DFT results

r²SCAN, from the optical spectrum run on KSr2Rh (P-3m1) finished: plasma energy of the free electrons = 3.01 eV
r²SCAN, from the optical spectrum run on ZnC2 (P-3m1), wavelength: 633, thickness: 10 finished: plasma energy of the free electrons = 4.84 eV
r²SCAN+rVV10, from the optical spectrum run on LaCuSb2 (P4/nmm), wavelength: 633, thickness: 10 finished: plasma energy of the free electrons = 4.67 eV
PBEsol, from the optical spectrum run on Pd2Cu2Zn3Sn (R-3m), wavelength: 800, thickness: 10 finished: plasma energy of the free electrons = 8.07 eV
r²SCAN, from the optical spectrum run on Sc2TiN3 (I4/mmm) finished: plasma energy of the free electrons = 4.99 eV
r²SCAN, from the optical spectrum run on Li7Pt4SnSb3 (R3m) finished: plasma energy of the free electrons = 5.34 eV
PBE, from the optical spectrum run on LiMg2In (I4/mmm), wavelength: 250, thickness: 10 finished: plasma energy of the free electrons = 6.33 eV
r²SCAN, from the optical spectrum run on NaPtGe (Pnma) finished: plasma energy of the free electrons = 4.52 eV
r²SCAN, from the optical spectrum run on Li3Pd2ZnGe2 (P-4m2) finished: plasma energy of the free electrons = 6.74 eV
r²SCAN, from the optical spectrum run on Ag44O15 (P2/m) finished: plasma energy of the free electrons = 1.45 eV
r²SCAN+rVV10, from the optical spectrum run on PtCdSn (F-43m) finished: plasma energy of the free electrons = 7.69 eV
r²SCAN, from the optical spectrum run on BaGa3Al2 (I4/mmm) finished: plasma energy of the free electrons = 3.99 eV
PBEsol, from the optical spectrum run on Sr2RhHg (Fm-3m), wavelength: 633, thickness: 10 finished: plasma energy of the free electrons = 5.16 eV
r²SCAN, from the optical spectrum run on Pd2GaSb (Pmn21) finished: plasma energy of the free electrons = 4.54 eV
r²SCAN+rVV10, from the optical spectrum run on Ba2HfNbO6 (P4/mmm) finished: plasma energy of the free electrons = 2.54 eV
PBEsol, from the optical spectrum run on V2Pd (Fmmm), wavelength: 633, thickness: 10 finished: plasma energy of the free electrons = 4.98 eV
r²SCAN+rVV10, from the optical spectrum run on WOBr2 (C2/m) finished: plasma energy of the free electrons = 3.37 eV
r²SCAN, from the optical spectrum run on NiAs-type PtSn (P63/mmc) finished: plasma energy of the free electrons = 7.44 eV
r²SCAN, from the optical spectrum run on HfRe2Si (Fm-3m) finished: plasma energy of the free electrons = 6.10 eV
r²SCAN+rVV10, from the optical spectrum run on BaYTe2 (R-3m) finished: plasma energy of the free electrons = 3.83 eV
r²SCAN, from the optical spectrum run on SrHgTl2 (Cmcm) finished: plasma energy of the free electrons = 4.68 eV
r²SCAN+rVV10, from the optical spectrum run on Ta2SiNS4 (P-3m1) finished: plasma energy of the free electrons = 3.27 eV
r²SCAN+rVV10, from the optical spectrum run on NiAs-type BeTe (P63/mmc) finished: plasma energy of the free electrons = 2.51 eV
r²SCAN+rVV10, from the optical spectrum run on Sr3Ag4I (R-3m) finished: plasma energy of the free electrons = 3.73 eV
r²SCAN, from the optical spectrum run on CaPdAu (Pnma) finished: plasma energy of the free electrons = 4.79 eV
r²SCAN, from the optical spectrum run on Re4Tc (R-3m), wavelength: 633, thickness: 10 finished: plasma energy of the free electrons = 6.38 eV
r²SCAN, from the optical spectrum run on Sc2ZrTe3 (P63/mmc) finished: plasma energy of the free electrons = 3.57 eV
r²SCAN+rVV10, from the optical spectrum run on Na2AlO2 (R-3m) finished: plasma energy of the free electrons = 3.73 eV
r²SCAN+rVV10, from the optical spectrum run on NbTe3 (P21/m) finished: plasma energy of the free electrons = 3.92 eV
r²SCAN+rVV10, from the optical spectrum run on K3Li2Bi4 (I4/mmm) finished: plasma energy of the free electrons = 6.40 eV
r²SCAN+rVV10, from the optical spectrum run on LuAu3 (Pmmn) finished: plasma energy of the free electrons = 5.45 eV
r²SCAN, from the optical spectrum run on K3AuHgC16 (P-6m2) finished: plasma energy of the free electrons = 4.10 eV